Computed values

Calculations on In-site Hg (next to 4 As) in In<sub>2</sub>Al<sub>5</sub>P<sub>2</sub>As<sub>5</sub> (space group Cm, No. 8) (on 1 of 6 sublattice sites) with GGA-PBEsol (remark: doubtful) yield an energy of substitution of 1.1 eV.
With r²SCAN+D3(BJ), we obtain for Cu-site Na in CuBS<sub>2</sub> (space group I-42d, No. 122) (on 1 of 10 sublattice sites) an energy of substitution of -0.6 eV.
Calculations on Sr substituting for La in LaPt2B (space group P3212) (1 in 9) with HSE yield an energy of substitution of 0.9 eV.
Calculations on Se-site S in MgCd<sub>3</sub>SeTe<sub>3</sub> (space group Amm2, No. 38) (on 1 of 4 sublattice sites) with SOGGA11 (remark: doubtful: it includes the strain energy of another functional's geometry) yield an energy of substitution of 0.2 eV.
With r²SCAN-L, we obtain for Zr-site Bi (site 2 of 2) in Zr<sub>4</sub>GaN<sub>2</sub>S (space group P-6m2, No. 187) (on 1 of 16 sublattice sites) (remark: doubtful: it includes the strain energy of another functional's geometry) an energy of substitution of 3.3 eV.
With r²SCAN, we obtain for Sn-site Ca in Sn<sub>2</sub>TiO<sub>4</sub> (space group P4<sub>2</sub>/mbc, No. 135) (on 1 of 8 sublattice sites) (remark: doubtful: it includes the strain energy of another functional's geometry) an energy of substitution of -3.5 eV.
Calculations on P-site Se (next to 2 Ga and 2 In) in In<sub>3</sub>Ga<sub>5</sub>P<sub>2</sub>Sb<sub>6</sub> (space group Pmm2, No. 25) (on 1 of 4 sublattice sites) with r²SCAN yield an energy of substitution of -0.1 eV.
Calculations on Sn-site Tl in SnSb<sub>2</sub>Te<sub>4</sub> (space group R-3m, No. 166) (on 1 of 4 sublattice sites) with optB88-vdW (remark: doubtful: it includes the strain energy of another functional's geometry) yield an energy of substitution of 0.2 eV.